First-principles data

cubic Ba₂YHfO₆ in Fm3̄m, No. 225 | r2SCAN | density of states at the Fermi energy including spin-orbit interaction: 0.54 per eV per atom
tetragonal Sc₅Pt₂Sb in I4/mcm, No. 140 | r2SCAN | density of states at the Fermi energy including spin-orbit interaction: 0.66 per eV per atom
UIn3 in Pm-3m | r2SCAN | density of states at the Fermi energy including spin-orbit interaction: 0.49 per eV per atom
triclinic FePd₈Au₃ in P1̄, No. 2 | r2SCAN | density of states at the Fermi energy including spin-orbit interaction: 0.58 per eV per atom
trigonal Pt₂In₃ in P3̄m1, No. 164 | r2SCAN | density of states at the Fermi energy including spin-orbit interaction: 0.20 per eV per atom
FrFe2Cl8 in C2/m | r2SCAN+U+rVV10 | density of states at the Fermi energy including spin-orbit interaction: 0.15 per eV per atom
tetragonal Hf₄ZrFe₅ in P4/mmm, No. 123 | r2SCAN | density of states at the Fermi energy including spin-orbit interaction: 0.34 per eV per atom | cohesive energy including spin-orbit coupling: 5.39 eV/atom
rhombohedral HfMn₂ in R3̄m, No. 166 | r2SCAN | density of states at the Fermi energy including spin-orbit interaction: 0.63 per eV per atom | cohesive energy including spin-orbit coupling: 4.32 eV/atom
monoclinic Hf₂ZrFe₂Pd₂As₄ in Pm, No. 6 | r2SCAN | density of states at the Fermi energy including spin-orbit interaction: 0.18 per eV per atom
monoclinic Ta₆Mo₂Os in C2/m, No. 12 | r2SCAN | density of states at the Fermi energy including spin-orbit interaction: 0.46 per eV per atom
La3YSb2 in Ibam | r2SCAN+rVV10 | density of states at the Fermi energy including spin-orbit interaction: 0.59 per eV per atom
NiIrVS4 in Imma | r2SCAN | density of states at the Fermi energy including spin-orbit interaction: 0.51 per eV per atom | cohesive energy including spin-orbit coupling: 4.64 eV/atom
La2YPt4Ga3 in P-4m2 | r2SCAN | density of states at the Fermi energy including spin-orbit interaction: 0.58 per eV per atom
hexagonal Y₃RuGa₃Sn₂ in P6̄2m, No. 189 | r2SCAN | density of states at the Fermi energy including spin-orbit interaction: 0.28 per eV per atom
La3Sn2Ge2 in Immm | r2SCAN | density of states at the Fermi energy including spin-orbit interaction: 0.46 per eV per atom
tetragonal HfPt₅Zn₄ in P4/mmm, No. 123 | r2SCAN | density of states at the Fermi energy including spin-orbit interaction: 0.40 per eV per atom | cohesive energy including spin-orbit coupling: 4.43 eV/atom